Calculated properties

Q: What does PBEsol give for the band of the antisymmetric N-C stretch of CH3 bonded to N (one mode per cell) at the reacting site after the step O-H* + SiMe2(NMe2)2 → O-SiMe2(NMe2)* + HNMe2 on hydroxylated monoclinic HfO2(-111), with 2.3 terminal OH and 2.3 bridging OH per nm² (1.3 nm² cell) (remark: the product may have lower forms)?
A: The average length of the bonds undergoing the stretching vibration is 1.480 Å.

Task: estimate the r2SCAN result for bismuth incorporated on the niobium sublattice (Bi_{Nb}) in ferroelectric lithium niobate.
Answer: QTAIM charge of the Bi atom with the defect in the 0 charge state 2.66 e and QTAIM charge of the Bi atom with the defect in the -2 charge state 2.05 e

Q: What does rev-vdW-DF2 give for the reaction AlH(acac)* → Al(acac)* + H* on Al/Cu-terminated η2-CuAl(001) (axes b < c < a) (acac: acetylacetonate) (remark: this method missed its lab check)?
A: The activation barrier relative to the adsorbed reactant is 1.12 eV.

Q: What does HSE06 + transition-state theory with r²SCAN prefactors give for an O vacancy capturing one H in amorphous Sn-Zn-O (Sn:Zn = 2:1) (mean over sites) (remark: a learned potential made the glass; not checked against measurements)?
A: The log10(rate/s⁻¹) at T = 100 °C, metal-bound H hopping to another metal by the lowest-barrier path, charge +1 is -13.0, the log10(rate/s⁻¹) at T = 250 °C, metal-bound H hopping to another metal by the lowest-barrier path, charge +1 is -5.7 and the log10(rate/s⁻¹) at T = 400 °C, metal-bound H hopping to another metal by the lowest-barrier path, charge +1 is -1.6.

Task: estimate the PBEsol result for the band of the C-O stretch of O bonded to C and Ir (mixed with the antisymmetric deformation of CH3 bonded to C; C-C stretch of CH bonded to two C; the lower in wavenumber of 2 such; one mode per cell) at the reacting site after the step Si-H* + Ir(acac)3 → Si-Ir(acac)2* + Hacac on Si(100)-(2×1), with one H on each dimer atom (1.2 nm² cell) (remark: not checked against measurements; the product may have lower forms).
Answer: IR band intensity per simulation cell (electric field along the surface normal) 0.8 km/mol

Q: What does optB88-vdW//rev-vdW-DF2 give for O* on Mo(321) with 13.2 pre-adsorbed O* per nm² (1.67 nm² cell) (remark: the same calculation in rev-vdW-DF2 missed its lab check on clean surfaces; the layer rearranges into a lower form than its reference; the clean surface's cell may differ in width)?
A: The adsorption energy difference from the bare surface (positive if weaker) is -0.06 eV.

Q: What does PBEsol give for a single W adatom on Au(111) under 1.5% of biaxial tension (remark: the same calculation in r2SCAN+rVV10 missed its lab check on metal adatoms; the adatom is metastable, as it's lower once it enters or rearranges the surface)?
A: The ΔE_ads from the free atom (negative = exothermic) is -3.837 eV.

Q: What does HSE06 give for Sn on Zn's site with added H near the interface of amorphous Al2O3 on ZnO(11-20) (2.3 Å into the ZnO from interface 1) (remark: one site in one model; not checked against measurements)?
A: The energy change upon passivation, with atoms supplied by or released as H2 molecules and the Fermi energy at the center of the ZnO bandgap (negative when exothermic) is -0.71 eV.

Q: What does HSE06 on r²SCAN geometries give for an O atom (bonded to 3 Ga; 2.75 Å from the defect) at an O vacancy (charge +2; the missing O was bonded to 3 Ga; nearest metals Ga at 2.1 Å, Ga at 2.5 Å, Ga at 2.8 Å, Ga at 3.1 Å and Ga at 3.2 Å) in amorphous In-Ga mixed oxide with a molar In-to-Ga ratio of 1:5 (remark: such values missed their lab check; a learned potential made the glass)?
A: The electric quadrupole coupling constant C_Q of the O-17 nucleus is 5.90 MHz.

Q: What does PBEsol ΔSCF on r²SCAN+rVV10 geometries give for a C atom (in CH2; bonded to 2 H, and to 3 Rh of the surface) of the adsorbed product of the step Me* → CH2* + H* (earlier: Me is adsorbed alone) on clean Rh(111) surface (coverage 1.01 per nm²) (remark: not checked against measurements; the product may have lower forms)?
A: The EB(C 1s) + Φ(adsorbate-free surface) − EB(C 1s of C bonded to 4 H in gas-phase CH4) is -1.72 eV.

Q: What does HSE06 on r²SCAN geometries give for an O atom (bonded to 1 In and 2 Ga; 3.33 Å from the defect) at an O vacancy holding one H (charge +1; as H on metal; the missing O was bonded to 1 In and 2 Ga; nearest metals Ga at 1.9 Å, In at 2.3 Å, Ga at 2.5 Å, Ga at 2.8 Å and Ga at 3.5 Å) in amorphous In-Ga mixed oxide with a molar In-to-Ga ratio of 1:2 (remark: such values missed their lab check; a learned potential made the glass; the sign means little, as η is near 1)?
A: The electric quadrupole coupling constant C_Q of the O-17 nucleus is 2.09 MHz.

Q: What does harmonic transition-state theory on optB88-vdW//rev-vdW-DF2 give for bond scission in SiFN(CH3)2* to give N(CH3)2* and SiF* on NiSi(010) with a mixed Ni–Si termination (axis convention b < a < c) (remark: the same calculation in rev-vdW-DF2 missed its lab check on barriers)?
A: The log₁₀ of the forward rate constant kf (s⁻¹) at 200 °C is 10.5, the log₁₀ of the forward rate constant kf (s⁻¹) at 300 °C is 11.0, the log₁₀ of the forward rate constant kf (s⁻¹) at 400 °C is 11.4 and the base-10 logarithm of the per-site reverse rate constant in s⁻¹ at 300 °C and unit coverages is 11.9.

Q: What does HSE06 band edges on the r²SCAN+rVV10 line-up give for a shorted capacitor of tetragonal (P4mm) KNbO3 (001) between V(001) electrodes (16 cation planes thick, ending in NbO2 below and KO above, bcc V strained to fit the film, abrupt single-domain model, polarized away from the top interface, reached by spontaneous reversal from the opposite polarity) (remark: this method missed its lab check; the electrode is strained by up to 5.8%; sensitive to the k-mesh; carriers spilled into the film in r2SCAN+rVV10, so barriers and fields reflect a pinned band edge, not the interface)?
A: The n-type SBH (polarization away from the interface) is -0.15 eV, the electron Schottky barrier height with polarization pointing toward the interface is -0.01 eV, the hole SBH at the interface on the tail side of the polarization vector is 3.07 eV and the p-type Schottky barrier with polarisation pointing towards the interface is 2.92 eV.

Task: estimate the r²SCAN ΔSCF on r²SCAN+rVV10 geometries result for a C atom (bonded to 3 H and Hf, and to 3 Ru of the surface) of intact adsorbed HfCp2Me2 on clean Ru(0001) surface (coverage 0.99 per nm²) (remark: its lab check passed, but had no case like this; partly dissociated, with a bond stretched by over 18%).
Answer: binding energy of the C 1s photoemission line (zero at the Fermi level, calibrated using one measured line) 284.88 eV

Task: estimate the r2SCAN result for tantalum hopping between interstitial positions in molybdenum phosphide (MoP) [P-6m2, no. 187].
Answer: Bader charge of Ta in the lowest-energy configuration 1.40 e, magnetic moment of the tantalum atom in the minimum-energy configuration 0 Bohr magnetons, relaxation volume in the lowest-energy state 28.1 Å^3, shortest Ta-P distance in the lowest-energy state 2.48 Å and shortest Ta-Mo distance in the lowest-energy state 3.22 Å

Q: What does PBEsol give for (In, H) co-doped anatase TiO2 (1 In_Ti + 1 H_i in 16 f.u.) (lowest arrangement found, stress-free, space group Pm, the ideal anatase cell's axes a ≤ b) (remark: the same calculation in PBEsol on the r2SCAN+rVV10 structure missed its lab check)?
A: The ε∞ along a is 6.65, the electronic dielectric constant ε∞ along b is 6.33 and the high-frequency dielectric constant along c is 6.02.

Task: estimate the LAK on r²SCAN geometries result for an In atom (bonded to 5 O; to 6 O without the defect; 2.02 Å from the defect) at an O vacancy (charge +2; the missing O was bonded to 1 In, 2 Ga and 1 Zn; nearest metals In at 2.0 Å, Ga at 2.0 Å, Zn at 2.2 Å, Ga at 2.4 Å and Ga at 3.4 Å) in amorphous In-Ga-Zn oxide (In:Ga:Zn = 2:3:1) (remark: such values missed their lab check, which had only other elements; a learned potential made the glass; includes a lasting rearrangement of the glass; the sign means little, as η is near 1).
Answer: QCC C_Q for In-115 114 MHz

Task: estimate the r²SCAN+rVV10 result for one O atom on free-standing monolayer h-BN with a divacancy (remark: barely checked against measurements).
Answer: binding energy at the most stable site (relative to the free atom, positive if bound) 9.55 eV, energy relative to ½ O2, at its deepest site -6.75 eV and deepest-site energy referenced to an adatom on the defect-free sheet -8.01 eV

Task: estimate the r²SCAN on r²SCAN+rVV10 geometries result for a free-standing (011) film of 8 cation layers cut from polar orthorhombic (Pca21) ZrO2 (polar axis c, with 3 HF taken up on each face per 38 Å² cell) (remark: not checked against measurements; includes the effect of the field from its faces' net charge; the bare film is only metastable).
Answer: mean HF uptake energy per molecule, relative to the adsorbate-free film (negative if downhill) -1.961 eV

Q: What does HSE06 ΔSCF give for an Al atom (bonded to 6 O at 1.91 to 2.14 Å; 3.5 Å from the defect's centre; 4.6 Å into the amorphous Al2O3 from the other interface) at interstitial H (charge +1; 4.5 Å into the amorphous Al2O3 from the interface) in a stack of amorphous Al2O3 on β-Ga2O3(-201) (remark: atoms' shifts narrowly missed their lab check; one small model of the interface; the glass has partly ordered; includes a wider rearrangement of the stack; the frozen core made Al's shifts 12% off in test molecules)?
A: The defect-induced shift in the Al 2p binding energy of the same atom is 0.66 eV.

Task: estimate the r²SCAN+rVV10 result for the etch step (*Ge)2(*GeH)GeI + HI(g) → (*Ge)2GeI2 + *GeH2 (HI breaking the Ge-Ge dimer bond) on Ge(100)-(2×1), with one H on each dimer atom (1.28 nm² cell) (remark: its k-points omit Γ, so the gap may be too wide).
Answer: energy of the highest occupied state of the initial slab, referenced to vacuum -5.19 eV, position of the slab's lowest empty level prior to reaction, with the vacuum level set to zero -3.80 eV, highest occupied eigenvalue of the reacted slab, referenced to the vacuum level, with no gas-phase products present -5.18 eV and lowest unoccupied energy level of the slab relative to vacuum after the reaction step and removal of any gaseous product -3.69 eV

Q: What does DLPNO-CCSD(T)/CBS//B3LYP-D4 plus ωB97M-V/SMD solvation give for the aqueous SiH2(OH)-H + OH⁻ reaction (Si-H bond broken) (3 further explicit waters, etchant at 1 mol/L, associative path) (remark: this method missed its lab check; the change with temperature is unreliable)?
A: The log10 of the per-bond transition state theory rate in s⁻¹ at 80 °C in 1 M etchant is 3.0.

Task: estimate the rev-vdW-DF2 result for an ordered monolayer of the thiol C6HF5S (R-SH → RS* + ½ H2, R = pentafluorophenyl) on clean RuAl(110) (3.99 molecules per nm², 2 per cell) (remark: this kind of calculation missed its lab check; r2SCAN+rVV10's magnetism here may be an artefact; such changes were mostly too negative; a packing with broken molecules is lower, so the layer may not last).
Answer: work function change upon coating 0.33 eV

Q: What does transition-state theory on rev-vdW-DF2//r²SCAN+rVV10 give for the reaction O-H* + InMe3 → O-InMe2* + CH4 (first ligand exchange) on GaAs(110), with one OH on each top Ga and one H on each top As (1.35 nm² cell) (remark: r2SCAN+rVV10 missed its lab check on barriers)?
A: The log10 of the reaction rate per free site in s⁻¹ from the gas at 1 Torr and 100 °C is 2.0, the log10 of the reaction rate per free site in s⁻¹ from the gas at 1 Torr and 200 °C is 1.2, the log10 of the reaction rate per free site in s⁻¹ from the gas at 1 Torr and 300 °C is 0.8, the log10 of the reaction rate per free site in s⁻¹ from the gas at 1 Torr and 400 °C is 0.5, the log k (base 10, s⁻¹) referenced to the adsorbed state, T = 100 °C is 5.0 and the log k (base 10, s⁻¹) referenced to the adsorbed state, T = 200 °C is 6.7.